Simulation summary

zinc-blende beryllia (at 300 K) was studied in r²SCAN, where its Λ_median of heat-carrying phonons equals 110 nm, its v_median of heat-carrying phonons equals 7.0 km s⁻¹ and its κ-weighted median phonon relaxation time equals 15 ps. ZnAl2SeS3 [P1] was studied in r²SCAN (remark: signs depend on the cell's orientation), where its e11 coefficient equals 0.01 C m⁻², its e12 coefficient equals 0.02 C m⁻², its e13 coefficient equals 0.03 C m⁻², its e14 coefficient equals -0.13 C m⁻², its e15 coefficient equals -0.01 C m⁻² and its e16 coefficient equals 0.00 C m⁻². Conduction-band electrons in TlIn3F10 [Pmma] was studied in r2SCAN + SOC, where its thermopower at 900 K for a doping level of 1e+18 cm⁻³ equals -669 μV/K, its thermopower at 900 K for a doping level of 1e+19 cm⁻³ equals -471 μV/K, its thermopower at 900 K for a doping level of 1e+20 cm⁻³ equals -274 μV/K and its thermopower at 900 K for a doping level of 1e+21 cm⁻³ equals -90 μV/K. Ta4AlC3 MAX phase (at 300 K) was studied in r²SCAN, where its median group velocity of heat-carrying phonons along the direction of lowest thermal conductivity equals 1.3 km s⁻¹ and its median lifetime of the phonons responsible for heat conduction along the hardest heat-flow direction equals 60 ps. MgZnGeO4 [P4_122] was studied in r²SCAN, where its largest longitudinal component of the piezoelectric stress tensor in any direction equals 0.00 C m⁻², its highest longitudinal piezoelectric charge constant d equals 0.0 pC/N, its maximum piezoelectric strain constant in shear equals 0.3 pC/N, its magnitude of the hydrostatic piezoelectric coefficient dh equals 0.0 pC/N, its max. longitudinal piezo voltage constant g equals 0.0 mV m/N and its max. coupling kt² equals 0.0 %. Within HSE, apatite-type Ba5Os3O15Cl is found to have an optical permittivity ε_opt of 3.59, a n of 1.89, a birefringence of 0.056, a reflectance in the transparent region below the gap of 0.096 and a high-frequency polarizability α∞ of 45.1 Å³ per formula unit. Within GGA-PBEsol, Fe3PdN [Pm-3m] is found to have a majority-spin plasma energy of 3.2 eV, a majority-spin DOS at EF of 0.17 per eV per atom, an e–ph coupling parameter λ_maj of majority-spin electrons of 0.51, an electron–phonon transport coupling constant λtr for majority-spin carriers of 0.53, a ħω_p (minority spin) of 2.5 eV and a minority-spin density of states at the Fermi level of 0.55 per eV per atom. The O 1s core level of Zr3SiO8 [I-42m] was studied in HSE, where its BE relative to the VBM equals 526.78 eV.